Crystal, Symmetry, System, Theory, Conduction-band effective mass [m_0]
LiNaAl2Se4, I-42m, on the lattice of LiAgAl2Se4, TASK, 0.32